Computed values

DFT-PBEsol gives a platinum-on-iridium substitution in RhIrB2O6 [R-3] (1 out of 4) a substitution energy of 1.3 eV.

PET-OMat-S (machine-learned potential) predicts that a sulfur-on-selenium substitution in ScSe [P-6m2] (1 out of 18) has a substitution energy of -0.4 eV.

r2SCAN+rVV10 predicts that a chromium-on-vanadium substitution in Ta2V3Mo [R-3m] (1 out of 12) has a substitution energy of 0.3 eV.

MACE-MPA-0+D3(BJ) (machine-learned potential) predicts that Sb substituting for Mg in wurtzite MgSe [P63mc] (1 in 24) has a substitution energy of 3.6 eV.